| Compound | Symmetry | Case | Method | Magnetic moment [μ_B/atom] |
|---|---|---|---|---|
| RhCs2F4Cl2 | I4/mmm, No. 139 | (1 0 0) surface, film thickness 3.5 Å | PBEsol+SOC | 0.09 |